Simulation summary

Compound  Space group  System  Theory  Remark  Conduction band minimum below the vacuum level [eV]
ordered ReS₀.₅Te₁.₅  P1̄  2D sheet, 1 layer  vdW-DF  -  3.86
ordered MoSe₀.₅S₁.₅  Pm  2D sheet, 2 layers  HSE06+D3  doubtful  4.51
MnTa2F12  -  neutral F vacancy (site 6 of 6) in a sheet, 30-atom cell  HSEsol  -  3.73
Sr₂CN₂F₂(112̄0) slab  P3̄m1  6.0 Å film  DFT-LDA  -  1.55
half-Heusler LiZnAs  F-43m  (110) surface, 12.5 Å film  rev-vdW-DF2  -  3.48
MgSn₄ZnO₆  Cm  2D sheet, 2 layers  HISS  doubtful  3.12
Y2CF2  -  (11-20) film, about 7 Å thick (on the ordered crystal's own axes), with Lu for the outermost Y  r²SCAN  -  1.89
Rb₂PdO₂(0 1 0) slab  Cmc2₁  11.2 Å film  r²SCAN  -  1.30
ordered ZnS₀.₂Te₀.₈(1 0 0) slab  Imm2  4.2 Å film  vdW-DF2  -  3.62
Ca₂ZrO₄(0 1 0) slab  Pbam  14.7 Å film  SCAN+rVV10  -  1.28
CoAsO4  C2/m  sheet, 4 layers  sX-LDA  -  5.07
LiH₂N  -  neutral H vacancy (V_H) in a sheet, 48-atom cell  TM  -  3.37
Rb₂N₃I(1 0 0) slab  P4/mbm  15.5 Å film  HSE  -  1.12
V2MoO6  P42/mnm  (101) surface, 8.1 Å film  WC  -  5.34
Ba₂ZnAsSb(1 0 0) slab  P2₁/m  14.9 Å film  r²SCAN  -  2.41
MgCd₂HgTe₄(112̄0) slab  P3m1  9.2 Å film  r²SCAN  -  3.80